## Ca2Ir2ZnSn3 [Cm]
r2SCAN results
theoretical band gap with SOC: 0.00 eV